Within HSE06@PBE, ZrMgY<sub>2</sub>O<sub>6</sub> (space group P2<sub>1</sub>/c) (on the lattice of Y2CdZrO6) is found to have a calculated band gap of 5.40 eV.

YInN<sub>2</sub> (space group R3m) was studied in TPSS, where its calculated band gap equals 0.61 eV.